Heusler Ru₂TiSn was studied in r²SCANh, where its volume equals 15.1 Å³ per atom.
A15 V₃Ge was studied in revPBE, where its spin moment of V equals 0.00 μB.